TiCpN adsorbed on N/Ti-terminated TiN(100) by rev-vdW-DF2 → nearest surface N distance from adsorbate Ti 2.01 angstrom, shortest bond from adsorbate Ti to surface Ti 2.76 angstrom, nearest surface Ti distance from adsorbate N 1.82 angstrom, longest intra-adsorbate Ti-C bond length 2.45 angstrom, maximum C-C bond length within the adsorbate 1.43 angstrom, adsorbate Ti–N bond length 1.79 angstrom